Computed values

compound  symmetry  theory  bulk modulus [GPa]
Nb₂Se₉  No. 2  r²SCAN+rVV10  21
SnTi₃O₈  No. 71  r²SCAN  228
MgMnGe2O6  C2/c  r²SCAN+U  122
CrMg₂Y₃S₈  No. 166  r²SCAN  68
SnGeO4  P2/c  r²SCAN+rVV10  233
Mn₃NaBr₈  No. 12  r²SCAN+U+rVV10  20
CuPt-ordered Ga₂AsP  -  r²SCAN+rVV10  82
InNi₄Sb  No. 63  r²SCAN  154
Pb₃Hg₃Ho₂  No. 47  r²SCAN  61
W₅Ta₇  No. 65  r²SCAN  244
Ca₂Na₅  No. 166  GGA-PBEsol  10
Ti8In4BN3  P-3m1  r²SCAN  137